beta-tellurium(IV) oxide in Pbca, no. 61, scheme: MBD-FI, parts: layers
functional: HSE06 without dispersion (on r2SCAN+D4's structures)
HSE06 exfoliation energy without dispersion correction: 5.4 meV/Å²

1T-chromium ditelluride in P$\bar{3}$m1, no. 164, scheme: MBD-FI, parts: layers
functional: HSE06 without dispersion (on r2SCAN+rVV10's structures)
HSE06 exfoliation energy without dispersion correction: 4.0 meV/Å²

Ge$_{3}$Sb$_{2}$O$_{9}$ in P6$_{3}$/m, no. 176, scheme: MBD-FI, parts: layers
functional: HSE06 without dispersion (on r2SCAN+rVV10's structures)
HSE06 exfoliation energy without dispersion correction: 15.1 meV/Å²

VSe5 in Cmcm, scheme: MBD-FI, parts: layers
functional: HSE06 without dispersion (on r2SCAN+rVV10's structures)
HSE06 exfoliation energy without dispersion correction: -1.7 meV/Å²

InGeSe in R$\bar{3}$m, no. 166, scheme: MBD-FI, parts: layers
functional: HSE06 without dispersion (on r2SCAN+rVV10's structures)
HSE06 exfoliation energy without dispersion correction: -1.2 meV/Å²

Pb$_{2}$HgO$_{2}$I$_{2}$ in C2/m, no. 12, scheme: MBD-FI, parts: layers
functional: HSE06 without dispersion (on r2SCAN+rVV10's structures)
HSE06 exfoliation energy without dispersion correction: 3.3 meV/Å²

3R-niobium(IV) sulfide, scheme: MBD-FI, parts: layers
functional: HSE06 without dispersion (on r2SCAN+rVV10's structures)
HSE06 exfoliation energy without dispersion correction: -2.1 meV/Å²

Bi$_{3}$SbTe$_{6}$ in P2$_{1}$/m, no. 11, scheme: MBD-FI, parts: layers
functional: HSE06 without dispersion (on r2SCAN+rVV10's structures)
HSE06 exfoliation energy without dispersion correction: 17.7 meV/Å²